First-principles data

formula & symmetry & case & theory & remark & result \\
\hline
antimonselite (Sb2Se3) & - & iridium dopant on an antimony site (IrSb), Wyckoff position 4c, coordinated by 6 Se at an average distance of 2.95 Å & HSE06 & this charge state isn't settled & shortest Ir–Se separation, defect charge 0 2.44 Å; displacement of Ir from the lattice site in charge state 0 0.17 Å; shortest Ir–Se separation, defect charge -2 2.44 Å; displacement of Ir from the lattice site in charge state -2 1.49 Å; shortest Ir–Se separation, defect charge -4 2.45 Å; displacement of Ir from the lattice site in charge state -4 0.19 Å \\
alpha-GeSe & Pnma & iridium dopant on a germanium site (IrGe) & DD-RSH-CAM & this charge state isn't settled & shortest Ir–Se separation, defect charge +1 2.49 Å; displacement of Ir from the lattice site in charge state +1 1.02 Å; shortest Ir–Se separation, defect charge 0 2.49 Å; displacement of Ir from the lattice site in charge state 0 1.01 Å; shortest Ir–Ge separation, defect charge -1 2.46 Å; displacement of Ir from the lattice site in charge state -1 1.07 Å \\